DFT results

Ca2Pd2Sn3Ge in Cm by r²SCAN → mean separation ⟨d⟩ between tin and its 12 closest neighbors 3.190 angstrom, mean separation ⟨d⟩ between germanium and its 12 closest neighbors 3.135 angstrom